First-principles data

When the band of the antisymmetric Si-O stretch of O bonded to two Si (the 3rd highest in wavenumber of 3 such; one mode per cell) on a-SiO2 with OSi(CH3)3 and OH surface densities of 2.1 and 2.1 nm⁻² (1.5 nm² surface cell) is calculated with rev-vdW-DF2 (remark: such values missed their lab check in r2SCAN+rVV10; one small patch, and a learned potential made the glass), the harmonic vibrational frequency is 982 cm^-1.
When the band of the C-C stretch of CH bonded to two C and Ru (the higher in wavenumber of 2 such; 2 modes per cell) at the reacting site after the step Si-H* + RuCp2 → Si-Ru(C5H5)* + CpH on Si(100)-(2×1), with one H on each dimer atom (1.2 nm² cell) is calculated with GGA-PBEsol (remark: the product may have lower forms), the intensity-weighted mean harmonic frequency is 1346 cm^-1.
We ran r²SCAN+rVV10 on the band of the umbrella of CH3 bonded to N (mixed with the antisymmetric deformation of CH3 bonded to N; 2 modes per cell) at the reacting site after the step SiMe3(NMe2) → SiMe3* + NMe2* on bare m-HfO2(-111) (1.3 nm² surface cell) (remark: such values missed their lab check in r2SCAN+rVV10; the product may have lower forms) and found that its intensity-weighted mean harmonic frequency is 1434 cm^-1 and its ν̃_harm with H replaced by ²H is 1062 cm^-1.